DFT results

Calculations on the (110) surface plane of β-Mn2O7V2 (C2/m) (film thickness 5.1 Å) with MACE-MPA-0 (machine-learned potential) yield a surface energy per unit area of 0.47 J/m2. Calculations on the (11-20) surface plane of CdF4Sr (R-3m) (film thickness 7.9 Å) with DFT (LDA) yield an ionisation energy of 6.77 eV. With DFT (r2SCAN), we obtain for tin incorporated on the silicon sublattice (Sn_Si) (site 5 of 7) in CoMoNi3Si7 (R3m) (sublattice concentration 1/21) a DOS near E_F (about ±0.4 eV) of 0.407 states/eV per atom. With DFT (r2SCAN), we obtain for the (010) surface plane of Al2In2N3P (Cm) (film thickness 5.3 Å) a computed band gap E_g of 1.09 eV. When bulk HfS2 (P-3m1) is measured, the band gap is 1.96 eV. With PBE+D3(BJ), we obtain for a two-dimensional structure of 1T-HfS2 (P-3m1) (3 layers thick) a computed band gap E_g of 1.09 eV. Calculations on ruthenium incorporated on the vanadium sublattice (Ru_V) in cubic Laves phase V2Zr (sublattice concentration 1/16) with DFT-PBEsol yield a substitution energy of -2.00 eV. Calculations on a two-dimensional structure of kawazulite (Bi2SeTe2) (2 layers thick) with vdW-DF2 yield a m_e* of 0.09 m0. With PET-OMat-S (machine-learned potential), we obtain for a two-dimensional structure of NbSe2SnTe2 (P2/m) (thickness 1 layer) (remark: doubtful: it includes the strain energy of another functional's geometry) an E_form of -0.37 eV per atom. With DFT-PBEsol, we obtain for Cd2Mg3S3Se3Zn (P31m) an E_form of -0.99 eV per atom. Calculations on B2 CoFe (Pm-3m) with DFT-PBE yield an E_form of -0.06 eV per atom. Calculations on a two-dimensional structure of 3R-MoS2 (R3m) (3 layers thick) with LAK yield a m_e* of 0.45 m0. Calculations on NiPtSi2 (Pmc21) with SevenNet-l3i5 (machine-learned potential) yield an E_form of -0.60 eV per atom.